DFT results

In5YN6 [No. 157]
functional: GFN1-xTB (tight binding)
volume: 14.3 Å³/atom

Sr2TiPbO6 [No. 123]
functional: PBEsol
remark: doubtful
mean electronic relative permittivity: 5.823